Simulation summary

intermetallic Mg4PdIn (space group No. 97)
functional: PET-OMat-S (machine-learned potential)
bulk modulus: 52 GPa

SiO2 (space group No. 14), +0.75% equibiaxial strain in (100)
functional: PBEsol
lowest optical phonon at the zone centre (negative if imaginary): 20.60 cm⁻¹
mean electronic relative permittivity: 2.235
long-wavelength refractive index (mean over directions): 1.495
measured: unstrained SiO2 (amorphous): electronic permittivity 2.15 (high-frequency dielectric constant), refractive index 1.458 (visible)

strontium indium oxide (Sr3InO) (space group No. 221)
functional: LDA
remark: without LO-TO splitting
highest zone-center phonon frequency: 240 cm-1

AuSn (space group P-6m2)
functional: PBEsol
bulk modulus: 74 GPa

strontium titanium fluoride (SrTiF5) (space group No. 15), pressure: 6 GPa
functional: r2SCAN
remark: without LO-TO splitting
highest zone-center phonon frequency: 609 cm-1

indium scandium aluminum nitride (InScAl6N8) (space group No. 156)
functional: PET-MAD-S 1.6 (machine-learned potential)
remark: without LO-TO splitting
highest zone-center phonon frequency: 804 cm-1

strontium tin telluride (SrSn5Te6) (space group No. 12)
functional: r2SCAN
formation energy: -0.5 eV/atom

ZnAg3 (space group Pmmm)
functional: r2SCAN
density: 9.792 g/cm³
mean distance to the nearest neighbour: 2.809 Å
lattice constant a: 2.857 Å
lattice constant b: 4.043 Å
lattice constant c: 5.711 Å
mean distance from the Zn site to its 12 nearest neighbours: 2.843 Å